formula, space group, theory, remark, lowest plasmon energy for the electric field along the most conductive direction or averaged over directions [eV]
tetragonal Co3GeSi5, P4/nmm, "r2SCAN, for the best-conducting or the mean polarisation", above a zero of ε1 at 1.86 eV that is too damped to count, 21.82
tetragonal NbS4, P4/mcc, "r2SCAN, for the best-conducting or the mean polarisation", -, 1.35
cubic Sr2TiTaO6, Fm-3m, "r2SCAN, for the best-conducting or the mean polarisation", -, 1.68
cubic DyMgNi4, F-43m, "r2SCAN, for the best-conducting or the mean polarisation", above a zero of ε1 at 0.43 eV that is too damped to count, 8.87